First-principles data

formula & space group & theory & remark & result \\
\hline
Ac2ZnO4 & I4/mmm & N12 & without LO-TO splitting & highest optical phonon frequency at Γ 616 cm-1 \\
Cd3Co2FeRh3Sc3 & Imm2 & PET-OMat-S (machine-learned potential) & - & bulk modulus B_0 121 GPa \\
AlGa2N2Sb & Cm & DFT-r2SCAN & - & E_f -0.38 eV atom⁻¹ \\
barium tin oxide (BaSnO3) & R-3 & DFT (LDA) & doubtful: it includes the strain energy of another functional's geometry & E_f -2.45 eV atom⁻¹ \\